We ran r²SCAN+rVV10 on HfCl4 adsorbed on a full inhibitor layer of 1,3-dimethylimidazol-2-ylidene (bound by IMe → C5H7N2* + ½ H2; 3.8 per nm²), less one molecule per cell, on Ru(0001) (clean surface) (1.57 nm² periodic slab model) and found that its shortest distance from the molecule's Cl to the surface's Ru is 2.44 Å, its shortest distance from the molecule's Hf to an inhibitor's C is 2.31 Å, its shortest distance from the molecule's Hf to the surface's Ru is 2.55 Å, its height of the precursor's Hf above the undisturbed layer's top heavy atom is -2.1 Å and its net Bader charge of the adsorbed molecule is -0.46 e.